| formula | symmetry | functional | electronic permittivity by r2SCAN |
|---|---|---|---|
| LiAuGe2Cl6 | R-3 | r2SCAN meta-GGA | 3.17 |